DFT results

1. Pt5Zr (space group Cmmm, #65): SevenNet-0 (machine-learned potential) shear modulus (VRH average) 34.22 GPa, VRH-averaged elastic modulus E 97.22 GPa, Hill-averaged Poisson ratio 0.420, longitudinal wave speed cL in a polycrystal 3.726 km s⁻¹, polycrystalline transverse sound velocity 1.380 km s⁻¹, θD from elastic constants 183.5 K
2. Li3Cs2I5 (space group C2/m, #12): optB88-vdW (remark: doubtful: it includes the strain energy of another functional's geometry) ΔHf -1.7 eV per atom
3. Ga5Hf3 (space group Pmmm, #47): PET-MAD-S 1.6 (machine-learned potential) wavenumber of the lowest-lying optical phonon at the Brillouin zone centre (negative if imaginary) 81.49 1/cm
4. Rh3PtGa2 (space group P2/m), +1% biaxial strain in the (001) plane: r²SCAN mean atomic volume 14 Å^3/atom
5. SiGe3S4Se4 (space group P1, #1): r²SCAN electron effective mass m* 1.02 m_0
6. SrTiF6 (space group Fm-3m), on the lattice of SrGeF6: HSE06 theoretical minimum direct band gap 7.299 eV
7. Pt10RhIr (space group I4/mmm, #139): r²SCAN mass density 20.63 g/cm³, average nearest-neighbor distance 2.745 angstrom, lattice constant a 3.917 angstrom, c-axis lattice parameter 23.57 angstrom, average distance between Rh and its 12 nearest neighbours 2.737 angstrom, average distance between Ir and its 12 nearest neighbours 2.737 angstrom
8. Ga3AlAsSb3 (space group Pmm2): rSCAN electron effective mass m* 0.13 m_0
9. KZrSbO5 (space group C2/c): PBEsol θD from elastic constants 350.9 K
10. CuRh2Ti (space group P4/mmm, #123): LDA density of electronic states g(E) within roughly 0.2 eV on either side of the Fermi level 0.882 states/eV per atom, average electron speed at the Fermi level 2.816 10⁵ m/s
11. VBiSrBaO6 (space group R3, #146): r²SCAN mean atomic volume 15 Å^3/atom
12. AlIn2PSb2 (space group Cm, #8), at 1 GPa: r²SCAN wavenumber of the lowest-lying optical phonon at the Brillouin zone centre (negative if imaginary) 50.28 1/cm
13. BiGaTeSe (space group Cm, #8): HISS theoretical band gap 0.7 eV
14. ZnBe4S2Se3 (space group Imm2): PBEsol mean atomic volume 17 Å^3/atom
15. PdNiCo2Zr8 (space group P422, #89): PET-OMat-S (machine-learned potential) mean atomic volume 19 Å^3/atom
16. Ag2SiS3 (space group Cc, #9), -1% uniaxial strain along [010]: r²SCAN wavenumber of the lowest-lying optical phonon at the Brillouin zone centre (negative if imaginary) 23.85 1/cm, mean electronic dielectric constant ε∞ 6.247, isotropically averaged refractive index n(λ → ∞) 2.499